crystal & space group & method & result \\
\hline
AcFO2Pb & P21/m, No. 11 & r2SCAN & Pb-site V_zz -19.8 ×10²¹ V/m²; asymmetry parameter η of the Pb EFG tensor 0.23; Ac-site V_zz 19.6 ×10²¹ V/m²; asymmetry parameter η of the Ac EFG tensor 0.15; F-site V_zz -0.46 ×10²¹ V/m²; asymmetry parameter η of the F EFG tensor 0.09 \\
BaCuCmTe3 & Cmcm, No. 63 & r2SCAN+rVV10 & Ba-site V_zz -2.76 ×10²¹ V/m²; asymmetry parameter η of the Ba EFG tensor 0.64; Ba quadrupolar coupling magnitude 15.8 MHz; highest-frequency Ba NQR line 8.42 MHz; Cu-site V_zz -0.81 ×10²¹ V/m²; asymmetry parameter η of the Cu EFG tensor 0.60 \\